{"formula": "HfZr2SnSe8", "sg": "P-3m1, No. 164", "case": "vanadium atom occupying a Sn lattice site, 1 in 4", "xc": "rVV10", "remark": "doubtful: the moment doesn't fit the electron count, so bands are partly filled on this k-mesh", "total magnetization of the cell [Bohr magnetons]": 1.222, "maximum local spin moment [Bohr magnetons]": 1.032}
{"formula": "Zr5Sn3N", "sg": "P63/mcm, No. 193", "case": "neutral V_Zr (17-fold site), 36-atom cell", "xc": "r2SCAN+SOC", "near-Fermi-level density of states (DOS, window half-width ≈ 0.4 eV) [states/eV per atom]": 0.524}